Calculated properties

With r2SCAN+rVV10, we obtain for CaPb2Cl6 in P42/mnm an effective mass of conduction electrons within the a–b plane of 3.1 m_0 and a conduction-band effective mass along c of 1.4 m_0.
With DFT (r2SCAN), we obtain for Ag4GeO5 in No. 79 an effective mass of conduction electrons within the a–b plane of 0.29 m_0 and a conduction-band effective mass along c of 2.6 m_0.
Calculations on GdMn2O5 in Pbam with r2SCAN+U yield a conduction-band effective mass along c of 1.8 m_0, an electron effective mass along the a axis of 20 m_0 and an electron effective mass along the b axis of 24 m_0.
With DFT (r2SCAN), we obtain for Be2RbF5 in No. 5 a conduction-band effective mass along c of 0.57 m_0, an effective electron mass along a* of 0.60 m_0 and an electron effective mass along the b axis of 0.60 m_0.
With r2SCAN+rVV10, we obtain for C13H18O2S5 in No. 15 an electron effective mass along the b axis of 3.0 m_0 and a conduction-band effective mass along c of 3.8 m_0.
With DFT (r2SCAN), we obtain for V2CoIrSi2 in Pm an electron effective mass along a direction 25° from [10−1] of 0.43 m_0 and an electron mass transverse to that direction of 0.44 m_0.
With r2SCAN+rVV10, we obtain for Na3RbS2 in No. 12 an electron effective mass along the b axis of 0.33 m_0, an electron effective mass along a direction 14° from [10−1] of 0.36 m_0 and an electron effective mass along a direction 13° from [101] of 0.40 m_0.
With DFT (r2SCAN), we obtain for Ag2H2P2O7 in No. 70 an electron effective mass along the a axis of 0.48 m_0, a conduction-band effective mass along c of 0.51 m_0 and an electron effective mass along the b axis of 0.53 m_0.
With r2SCAN+rVV10, we obtain for EuTlI3 in No. 63 an electron effective mass along the a axis of 0.31 m_0, an electron effective mass along the b axis of 0.69 m_0 and a conduction-band effective mass along c of 0.90 m_0.
With DFT (r2SCAN), we obtain for Al3NaRb2F12 in No. 11 an electron effective mass along a direction 12° from [101] of 0.55 m_0 and an electron mass transverse to that direction of 0.54 m_0.
With r2SCAN+rVV10, we obtain for AlBiCl6 in No. 14 an electron mass in a direction 5° away from the perpendicular to the b–c plane of 1.9 m_0, an effective electron mass at 5° to the c direction of 9.5 m_0 and an electron effective mass along the b axis of 14 m_0.
Calculations on C30H40Br2O2S2 in No. 2 with r2SCAN+rVV10 yield an effective mass of electrons at an angle of 3° to the crystallographic b axis of 0.88 m_0 and an effective mass m_n* for electrons 5° away from the a axis of 18 m_0.
Calculations on TiSc2Rb3Se6 in No. 12 with r2SCAN+rVV10 yield an electron effective mass along the b axis of 0.88 m_0, an electron effective mass along a direction 21° from [101] of 1.2 m_0 and an electron effective mass along a direction 11° from [10−1] of 2.3 m_0.
With DFT (r2SCAN), we obtain for MnLu2O2Se2 in No. 115 an effective mass of conduction electrons within the a–b plane of 1.3 m_0 and a conduction-band effective mass along c of 6.2 m_0.
With r2SCAN+rVV10, we obtain for TbBr3 in No. 194 an effective mass of conduction electrons within the a–b plane of 1.5 m_0 and a conduction-band effective mass along c of 0.39 m_0.
Calculations on Cu2OF2 in No. 70 with DFT (r2SCAN) yield an electron effective mass along the a axis of 6.9 m_0, an electron effective mass along the b axis of 27 m_0 and a conduction-band effective mass along c of 34 m_0.